At the r2SCAN+SOC level, a neutral Tc-site vacancy (V_Tc) in tetragonal Cs2TcBr4I2 in #139 (36 atoms per supercell, pure elements as reference) (remark: doubtful: it includes the strain energy of another functional's geometry) shows a defect formation energy of 2.90 eV.

According to DFT-PBEsol, a neutral Ti-site vacancy (V_Ti) (site 1 of 4) in monoclinic Ti4TaRu3Cu2 in #8 (30 atoms per supercell, pure elements as reference) has a defect formation energy of 2.67 eV.

According to DFT-PBEsol, a (1 0 0) slab of tetragonal Rb4KF5 in #139 (7.9 Å thin film) has an electron affinity χ of 0.86 eV.

At the OFR2 level, a neutral Au-site vacancy (V_Au) (site 1 of 3) in tetragonal La2Au4Al3Si in #115 (30 atoms per supercell, pure elements as reference) (remark: doubtful: it includes the strain energy of another functional's geometry) shows a defect formation energy of 1.90 eV.

At the GAM level, S substituting for As (S_As) in triclinic In4AsSb3 in #2 (1 in every 4 substituted) shows a density of states N(E) averaged over approximately EF ± 0.4 eV of 0.531 states/eV per atom.

According to BEEF-vdW, In substituting for Al (In_Al) in tetragonal MnAl in #123 (1 in every 16 substituted) (remark: doubtful: it includes the strain energy of another functional's geometry) has an energy of substitution of 1.60 eV.

According to DFT-r2SCAN, a neutral Br vacancy (next to 3 Cs and 3 K) in CsK2Br3 in P-3m1 (24-atom cell) has a mean outward relaxation of the nearest neighbours around the defect of 0.004 Å and a maximum displacement of a host atom from its unrelaxed position of 0.016 Å.

According to DFT-HSE06, Ni substituting for Ru in La4RuZn2 in C2/m (1 in 4) has a density of states N(E) averaged over approximately EF ± 0.4 eV of 0.716 states/eV per atom.